Computed values

## inverse spinel magnesium orthostannate [Imma]
HSE results
lattice contribution to the a-axis thermal conductivity at 300 K (HSE06 + BTE): 20.51 W/(m K)
κ_lat along the b axis at 300 K from the phonon Boltzmann equation in HSE06: 28.16 W/(m K)
lattice thermal conductivity along the c axis at 300 K (BTE, HSE06): 19.72 W/(m K)
phonon mean free path at 50% cumulative lattice thermal conductivity at 300 K (BTE, HSE06): 128.1 nm
average lattice thermal conductivity without isotope scattering at 300 K from the Boltzmann transport equation using HSE06: 23.65 W/(m K)
Γ_4ph/Γ_total of heat-carrying modes (300 K, BTE, HSE06): 2.6 %

## AgY3N [Imma]
HSE results
remark: without scattering by electrons; metallic, and in good metals electrons carry most of the heat; the lattice part leaves out scattering by electrons, so may be too high
lattice contribution to the a-axis thermal conductivity at 300 K (HSE06 + BTE): 3.59 W/(m K)
κ_lat along the b axis at 300 K from the phonon Boltzmann equation in HSE06: 3.55 W/(m K)
lattice thermal conductivity along the c axis at 300 K (BTE, HSE06): 4.13 W/(m K)
average lattice thermal conductivity without isotope scattering at 300 K from the Boltzmann transport equation using HSE06: 3.76 W/(m K)
maximum directional lattice thermal conductivity κ_lat at T = 300 K (BTE with HSE06 force constants): 4.13 W/(m K)

## In2Mg3S6 [R3]
HSE results
lattice contribution to the a-axis thermal conductivity at 300 K (HSE06 + BTE): 4.50 W/(m K)
κ_lat along the b axis at 300 K from the phonon Boltzmann equation in HSE06: 4.50 W/(m K)
lattice thermal conductivity along the c axis at 300 K (BTE, HSE06): 5.24 W/(m K)
phonon mean free path at 50% cumulative lattice thermal conductivity at 300 K (BTE, HSE06): 86.0 nm
average lattice thermal conductivity without isotope scattering at 300 K from the Boltzmann transport equation using HSE06: 4.77 W/(m K)
Γ_4ph/Γ_total of heat-carrying modes (300 K, BTE, HSE06): 8.8 %

## CuCo2(PO4)2 [P-1]
HSE results
remark: without scattering by spins
lattice contribution to the a-axis thermal conductivity at 300 K (HSE06 + BTE): 10.40 W/(m K)
κ_lat along the b axis at 300 K from the phonon Boltzmann equation in HSE06: 9.47 W/(m K)
lattice thermal conductivity along the c axis at 300 K (BTE, HSE06): 7.32 W/(m K)
average lattice thermal conductivity without isotope scattering at 300 K from the Boltzmann transport equation using HSE06: 8.95 W/(m K)
maximum directional lattice thermal conductivity κ_lat at T = 300 K (BTE with HSE06 force constants): 10.71 W/(m K)

## Al2O3 [Pna21]
HSE results
lattice contribution to the a-axis thermal conductivity at 300 K (HSE06 + BTE): 10.20 W/(m K)
κ_lat along the b axis at 300 K from the phonon Boltzmann equation in HSE06: 7.82 W/(m K)
lattice thermal conductivity along the c axis at 300 K (BTE, HSE06): 7.59 W/(m K)
phonon mean free path at 50% cumulative lattice thermal conductivity at 300 K (BTE, HSE06): 33.7 nm
average lattice thermal conductivity without isotope scattering at 300 K from the Boltzmann transport equation using HSE06: 8.60 W/(m K)
Γ_4ph/Γ_total of heat-carrying modes (300 K, BTE, HSE06): 10.9 %
lab value: Al2O3 (corundum, R-3c): thermal conductivity = 31.2 W/(m K) (in the basal plane, 298 K); Al2O3 (sapphire, R-3c): thermal conductivity = 0.42 W/(cm K) (single crystal, along c)

## antiperovskite Ca3SbN
HSE results
lattice contribution to the a-axis thermal conductivity at 300 K (HSE06 + BTE): 6.85 W/(m K)
κ_lat along the b axis at 300 K from the phonon Boltzmann equation in HSE06: 6.85 W/(m K)
lattice thermal conductivity along the c axis at 300 K (BTE, HSE06): 6.85 W/(m K)
phonon mean free path at 50% cumulative lattice thermal conductivity at 300 K (BTE, HSE06): 13.5 nm
average lattice thermal conductivity without isotope scattering at 300 K from the Boltzmann transport equation using HSE06: 6.96 W/(m K)
Γ_4ph/Γ_total of heat-carrying modes (300 K, BTE, HSE06): 11.9 %

## ScY3O6 [Ia-3]
HSE results
lattice contribution to the a-axis thermal conductivity at 300 K (HSE06 + BTE): 8.34 W/(m K)
κ_lat along the b axis at 300 K from the phonon Boltzmann equation in HSE06: 8.34 W/(m K)
lattice thermal conductivity along the c axis at 300 K (BTE, HSE06): 8.34 W/(m K)
phonon mean free path at 50% cumulative lattice thermal conductivity at 300 K (BTE, HSE06): 67.8 nm
average lattice thermal conductivity without isotope scattering at 300 K from the Boltzmann transport equation using HSE06: 8.35 W/(m K)
Γ_4ph/Γ_total of heat-carrying modes (300 K, BTE, HSE06): 2.0 %

## pyroxene NiCaGe2O6
HSE results
remark: without scattering by spins
lattice contribution to the a-axis thermal conductivity at 300 K (HSE06 + BTE): 4.41 W/(m K)
κ_lat along the b axis at 300 K from the phonon Boltzmann equation in HSE06: 3.80 W/(m K)
lattice thermal conductivity along the c axis at 300 K (BTE, HSE06): 6.26 W/(m K)
average lattice thermal conductivity without isotope scattering at 300 K from the Boltzmann transport equation using HSE06: 4.93 W/(m K)
maximum directional lattice thermal conductivity κ_lat at T = 300 K (BTE with HSE06 force constants): 6.48 W/(m K)

## HgMg2Te3 [Cc]
HSE results
lattice contribution to the a-axis thermal conductivity at 300 K (HSE06 + BTE): 1.82 W/(m K)
κ_lat along the b axis at 300 K from the phonon Boltzmann equation in HSE06: 1.55 W/(m K)
lattice thermal conductivity along the c axis at 300 K (BTE, HSE06): 1.89 W/(m K)
phonon mean free path at 50% cumulative lattice thermal conductivity at 300 K (BTE, HSE06): 146.5 nm
average lattice thermal conductivity without isotope scattering at 300 K from the Boltzmann transport equation using HSE06: 1.75 W/(m K)
Γ_4ph/Γ_total of heat-carrying modes (300 K, BTE, HSE06): 21.1 %

## YScO3 [Pnma]
HSE results
lattice contribution to the a-axis thermal conductivity at 300 K (HSE06 + BTE): 3.54 W/(m K)
κ_lat along the b axis at 300 K from the phonon Boltzmann equation in HSE06: 3.19 W/(m K)
lattice thermal conductivity along the c axis at 300 K (BTE, HSE06): 3.04 W/(m K)
phonon mean free path at 50% cumulative lattice thermal conductivity at 300 K (BTE, HSE06): 22.5 nm
average lattice thermal conductivity without isotope scattering at 300 K from the Boltzmann transport equation using HSE06: 3.26 W/(m K)
Γ_4ph/Γ_total of heat-carrying modes (300 K, BTE, HSE06): 17.0 %
lab value: YScO3 (cubic sesquioxide, Ia-3): thermal conductivity = 4.1 W/(m K) (single crystal, undoped)

## Ag2InGaS4 [I-42m]
HSE results
lattice contribution to the a-axis thermal conductivity at 300 K (HSE06 + BTE): 2.11 W/(m K)
κ_lat along the b axis at 300 K from the phonon Boltzmann equation in HSE06: 2.11 W/(m K)
lattice thermal conductivity along the c axis at 300 K (BTE, HSE06): 1.68 W/(m K)
phonon mean free path at 50% cumulative lattice thermal conductivity at 300 K (BTE, HSE06): 26.4 nm
average lattice thermal conductivity without isotope scattering at 300 K from the Boltzmann transport equation using HSE06: 1.97 W/(m K)
Γ_4ph/Γ_total of heat-carrying modes (300 K, BTE, HSE06): 27.5 %

## Mn4Nb2O9 [P-3c1]
HSE results
remark: without scattering by spins
lattice contribution to the a-axis thermal conductivity at 300 K (HSE06 + BTE): 3.51 W/(m K)
κ_lat along the b axis at 300 K from the phonon Boltzmann equation in HSE06: 3.51 W/(m K)
lattice thermal conductivity along the c axis at 300 K (BTE, HSE06): 4.39 W/(m K)
average lattice thermal conductivity without isotope scattering at 300 K from the Boltzmann transport equation using HSE06: 3.81 W/(m K)
maximum directional lattice thermal conductivity κ_lat at T = 300 K (BTE with HSE06 force constants): 4.39 W/(m K)